Simulation summary

- iron(II) pyrophosphate in C2/m, No. 12: LDA+SOC highest spin magnetic moment among all atomic sites 3.563 Bohr magnetons, maximum on-site orbital magnetic moment (absolute value) 0.040 Bohr magnetons
- FeLa2TiO6 in P21/c: r²SCAN highest spin magnetic moment among all atomic sites 3.557 Bohr magnetons
- PbMnBr₂I₂ in C2/m, No. 12: r2SCAN+D3(BJ) highest spin magnetic moment among all atomic sites 4.601 Bohr magnetons
- Cu₂MnSiS₃Te in Cm, No. 8: LDA (remark: not the ground state) highest spin magnetic moment among all atomic sites 4.452 Bohr magnetons
- copper chromium diselenide in R3m, No. 160, at 10 GPa: v2-sregTM highest spin magnetic moment among all atomic sites 2.894 Bohr magnetons
- SrMoF₆ in P312, No. 149, +1.6% biaxial strain in the (11-20) plane, other dimensions held: N12-SX highest spin magnetic moment among all atomic sites 1.722 Bohr magnetons
- CaMnF₆ in R3̄, No. 148, +1.5% biaxial strain in the (0001) plane: HISS highest spin magnetic moment among all atomic sites 2.651 Bohr magnetons
- MnBeGeSiAs₄ in I4̄, No. 82: HSE06 highest spin magnetic moment among all atomic sites 4.423 Bohr magnetons
- 1T-vanadium(IV) selenide, +2% uniaxial strain along [0001], other dimensions held: HSE12s highest spin magnetic moment among all atomic sites 1.796 Bohr magnetons
- BaSrIrNiO6 in F-43m: PBEsol highest spin magnetic moment among all atomic sites 1.694 Bohr magnetons
- RbCrF₆ in R3̄, No. 148: PBEsol highest spin magnetic moment among all atomic sites 0.880 Bohr magnetons
- Mn₈SeTe₇ in P3m1, No. 156: HSE06 (remark: not the ground state) highest spin magnetic moment among all atomic sites 4.710 Bohr magnetons
- Mg₈Sr₃Er in P4̄m2, No. 115: r2SCAN+SOC highest spin magnetic moment among all atomic sites 2.594 Bohr magnetons, maximum on-site orbital magnetic moment (absolute value) 1.048 Bohr magnetons
- Ca₃VO₄ in P2/c, No. 13: r²SCAN highest spin magnetic moment among all atomic sites 2.350 Bohr magnetons
- V₂SiO₅ in I4₁/amd, No. 141, -4.5% uniaxial strain along [001]: r²SCAN highest spin magnetic moment among all atomic sites 1.673 Bohr magnetons, strain-induced change in total energy 13.60 meV/atom, longitudinal stress in uniaxial tension (+) or compression (−) -8.546 GPa
- Eu₂FeH₆ in Fm3̄m, No. 225, -1% biaxial strain in the (001) plane: PBEsol+SOC highest spin magnetic moment among all atomic sites 6.504 Bohr magnetons, maximum on-site orbital magnetic moment (absolute value) 0.397 Bohr magnetons